DFT results

HSE06 + SOC run on InO4Sb (P2_1/c), holes finished: maximum PF/τ at 300 K = 6.3 ×10¹⁰ W/(m K² s), maximum PF/τ at 600 K = 20 ×10¹⁰ W/(m K² s), maximum PF/τ at 900 K = 32 ×10¹⁰ W/(m K² s)
r2SCAN meta-GGA run on HgNd2O4 (C2/m), at T = 300 K finished: intragrain lattice thermal conductivity along a for a grain size of 100 nm = 3.6 W/(m K), intragrain lattice thermal conductivity along b for a grain size of 100 nm = 3.5 W/(m K), phonon thermal conductivity in the c direction inside one 100 nm grain = 3.4 W/(m K)
HSE06 + SOC run on 2H-Te2W (P6_3/mmc), holes finished: S (900 K, doping 1e+18 cm⁻³) = 417 uV/K, S (900 K, doping 1e+19 cm⁻³) = 413 uV/K, S (900 K, doping 1e+20 cm⁻³) = 226 uV/K, S (900 K, doping 1e+21 cm⁻³) = 86 uV/K
HSE06 + SOC run on Li8PtO6 (R-3), holes (remark: The holes are so heavy that they may hop rather than move in bands, which the calculation assumes) finished: S (300 K, doping 1e+18 cm⁻³) = 787 uV/K, S (300 K, doping 1e+19 cm⁻³) = 589 uV/K, S (300 K, doping 1e+20 cm⁻³) = 390 uV/K, S (300 K, doping 1e+21 cm⁻³) = 194 uV/K
HSE06 + SOC run on Ruddlesden–Popper Sr3Ti2O7 (I4/mmm), holes finished: S (900 K, doping 1e+18 cm⁻³) = 846 uV/K, S (900 K, doping 1e+19 cm⁻³) = 648 uV/K, S (900 K, doping 1e+20 cm⁻³) = 451 uV/K, S (900 K, doping 1e+21 cm⁻³) = 262 uV/K
r²SCAN+rVV10 run on AuCsS3 (C2/c) (remark: without LO-TO splitting) finished: highest optical phonon frequency at Γ = 434 cm^-1
r²SCAN+rVV10 run on AuF6Pd (P-1), at T = 300 K finished: median phonon mean free path for heat conduction = 11 nm, median group speed of heat-conducting phonon modes = 2.1 km/s, median relaxation time τ of the heat carriers = 5.1 ps
r²SCAN+rVV10 and r²SCAN run on spinel CdSc2Se4 finished: average ħω_LO = 32 meV